Simulation summary

At the PET-MAD, by classical dynamics at 300 K level, YScO$_{2}$ (yttrium scandium oxide) in R$\bar{3}$m (temperature: 1800) shows a linear thermal expansivity at 300 K by molecular dynamics using a universal machine-learned force field of 7.8 10⁻⁶/K.
At the PET-MAD, by classical dynamics at 300 K level, BiTh$_{3}$Te$_{2}$ (bismuth thorium telluride) in P4/mmm (temperature: 1200) shows a linear thermal expansivity at 300 K by molecular dynamics using a universal machine-learned force field of 15.1 10⁻⁶/K.
According to PET-MAD, by classical dynamics at 300 K, ZrNb$_{5}$C$_{4}$ (zirconium niobium carbide) in C2/m (temperature: 1600) has a linear thermal expansivity at 300 K by molecular dynamics using a universal machine-learned force field of 6.3 10⁻⁶/K.
At the PET-MAD, by classical dynamics at 300 K level, Hf$_{2}$Al$_{4}$C$_{5}$ (hafnium aluminum carbide) in R$\bar{3}$m (temperature: 1600) shows a linear thermal expansivity at 300 K by molecular dynamics using a universal machine-learned force field of 8.9 10⁻⁶/K.